With r²SCAN, we obtain for the L10 PdCd(1 0 1) surface a surface energy per unit area of 1.09 J/m2. With r²SCAN, we obtain for the (110) surface of CdIn2SiN4 (I-42m) a surface energy per unit area of 1.72 J/m2. Calculations on the Mg<sub>2</sub>Si<sub>2</sub>As<sub>3</sub>P(3 0 -1) surface (C2) with r²SCAN yield a surface energy per unit area of 0.78 J/m2. Calculations on a (0 0 1) slab of MnCrO<sub>3</sub>(SeO<sub>3</sub>) (P2<sub>1</sub>) with r2SCAN+U+rVV10 yield a surface energy per unit area of 0.22 J/m2. With r2SCAN+rVV10, we obtain for the HgSb<sub>2</sub>(01-12) surface (P-3m1) (remark: perhaps lowered by a distortion) a surface energy per unit area of 0.45 J/m2. With r²SCAN, we obtain for the BaSe<sub>3</sub>(1 1 1) surface (P-42<sub>1</sub>m) a surface energy per unit area of 0.35 J/m2. With r²SCAN, we obtain for the ThCoGa(21-31) surface (P-62m) (non-spin-polarized) a surface energy per unit area of 1.45 J/m2. Calculations on the CuZnS<sub>2</sub>(2 1 1) surface (I-42d) with r²SCAN yield a surface energy per unit area of 0.61 J/m2. With r²SCAN, we obtain for the Rb<sub>8</sub>Ta<sub>6</sub>O<sub>19</sub>(1 0 1) surface (I4/m) a surface energy per unit area of 0.29 J/m2. Calculations on the GaZr<sub>6</sub>N<sub>3</sub>(3 0 -1) surface (P2<sub>1</sub>/m) with LDA yield a surface energy per unit area of 1.86 J/m2. With r²SCAN, we obtain for the ZrBe<sub>8</sub>Sn<sub>7</sub>As<sub>16</sub>(1 1 2) surface (I-4) a surface energy per unit area of 0.92 J/m2. Calculations on the Hf<sub>5</sub>CoSb<sub>2</sub>(3 1 0) surface (I4/mcm) with r²SCAN yield a surface energy per unit area of 1.45 J/m2.